Simulation summary

trigonal CaYbZn2In2 (space group P-3m1) by r2SCAN → bulk modulus 49 GPa
monoclinic Pt4B3 (space group Cm) by PBE → bulk modulus 194 GPa
orthorhombic VW2CP (space group Cmcm) by r2SCAN → bulk modulus 257 GPa
tetragonal NbAuAl (space group P4122) by r2SCAN → bulk modulus 177 GPa
Li2ScVSn2 (space group P-3m1) by r2SCAN → bulk modulus 63 GPa
CuAsCl (space group P-3m1) by r²SCAN+rVV10 → bulk modulus 38 GPa
Li5Nd4LuSe2S8 (space group P1) by r2SCAN → bulk modulus 43 GPa
orthorhombic YbPdAl2 (space group Cmcm), spin-restricted by r2SCAN → bulk modulus 77 GPa
tetragonal TiAu4ZnGa2 (space group P4/mmm) by r2SCAN → bulk modulus 134 GPa
orthorhombic K2Co2O5 (space group Cmce) by r²SCAN+U → bulk modulus 42 GPa
rhombohedral AuCrS2 (space group R-3m) by r2SCAN → bulk modulus 87 GPa
Cr3P3N8 (space group R-3m) by PBE → bulk modulus 269 GPa